Computed values

formula & case & method & silicon-chlorine distance in the transition-state geometry, for the bond that forms [angstrom] & silicon-hydrogen distance in the transition-state geometry, for the bond that forms [angstrom] & Cl-H separation at the saddle point (bond broken in the reaction) [angstrom] & Si–Si distance at the saddle point, bond broken by the reaction [angstrom] & lower bound on the magnitude of the transition-state imaginary frequency [cm⁻¹] \\
\hline
Si(100)-(2×1), with one H on each dimer atom & etch step (*O)(*Si)(*SiH)SiH + HCl(g) → (*O)(*Si)SiHCl + *SiH2 (HCl breaking the Si-Si dimer bond; O inserted in one of its back bonds), 1.18 nm² cell & r2SCAN+rVV10 & 2.96 & 1.75 & 1.80 & 2.90 & 756 \\